Within r2SCAN+rVV10, orthorhombic FeCoRb2Se4 (space group No. 70) is found to have a calculated bandgap of 0.0 eV. Within r2SCAN, trigonal TcAgLiF6 (space group No. 163) is found to have a ⟨q_Bader⟩(Li) of 0.92 e, a ⟨q_Bader⟩(Ag) of 0.86 e, a ⟨q_Bader⟩(Tc) of 2.40 e and a ⟨q_Bader⟩(F) of -0.70 e. Within r2SCAN, tetragonal Sn3ZnPd4Ba2 (space group No. 115) is found to have a N(EF) of 0.53 per eV per atom. orthorhombic Ga3Ru2Li (space group No. 65) was studied in r2SCAN, where its enthalpy of formation equals -0.4 eV per atom.